Computed values

RuIr4 (space group I4/m), (100) surface, 15.1 Å film | MGGAC | near-Fermi-level density of states (DOS, window half-width ≈ 0.2 eV) 1.063 states/eV per atom
monoclinic Y2Pt6Al (space group C2/m, monoclinic) | optB88-vdW | near-Fermi-level density of states (DOS, window half-width ≈ 0.2 eV) 0.442 states/eV per atom